Simulation summary

formula; symmetry; case; method; defect formation energy [eV]
Nb5BGe3; P63/mcm; neutral Nb vacancy (17-fold site), 36-atom cell, from the pure elements; PBEsol; 2.9